Calculations on DyPtGe (dysprosium platinum germanide) (Pnma, no. 62) with PBE (remark: 4f moments left out) yield a net spin moment of 0.00 μB per atom.
With r²SCAN, we obtain for Li4Ir3SnC (lithium iridium tin carbide) (R3, no. 146) a net spin moment of 0.00 μB per atom.